compound	space group	case	theory	result
NbV₅Ta	P1̄, triclinic	P = 20 GPa	PBEsol	density of states within about 0.4 eV of the Fermi energy 1.341 states/eV per atom
Nb7Mo	P4/mmm	+1.5% biaxial strain in the (110) plane, other dimensions held	r2SCAN+D3(BJ)	calculated electronic band gap 0.00 eV
BiMg₂KRbSb	Amm2, orthorhombic	-	SevenNet-0 (machine-learned potential)	K_0 17 GPa
Sn₃MoS₆Se₂	C2/m, monoclinic	-	r2SCAN	atomic volume 24.1 A^3/atom